Simulation summary

ZrPtNiPd₃ [R3m]
functional: r²SCAN
cell volume per atom: 15 A^3/atom

stannite-type Cu₂ZnSiTe₄, gallium on the copper site (GaCu), substituted fraction x = 1/8
functional: HSE06
theoretical largest energy gap near the Fermi level: 0.727 eV
theoretical occupied-unoccupied gap: 0.000 eV
expt.: undoped Cu2ZnSiTe4 (tetragonal, I-42m): band gap 1.47 eV

ZnGeO3 [Pnma], (100) surface, 5.1 Å film
functional: HSE12s
conduction band minimum below the vacuum level: 4.1 eV

Sr₂Cu₆As₅ [I4/mmm], neutral antisite copper on the arsenic sublattice (CuAs) (site 2 of 3), 26-site supercell, all Δμ = 0 relative to the elemental phases
functional: r²SCAN
formation energy: 0.9 eV